Calculated properties

## HfCuAl2 [P4/mmm]
revTPSS results
density of states N(E) averaged over approximately EF ± 0.2 eV: 0.353 states/eV per atom
mean Fermi velocity ⟨vF⟩: 6.265 10⁵ m/s

## MgScPt [I4mm], on the lattice of MgScNi
WC results
density of states N(E) averaged over approximately EF ± 0.2 eV: 0.618 states/eV per atom
mean Fermi velocity ⟨vF⟩: 4.701 10⁵ m/s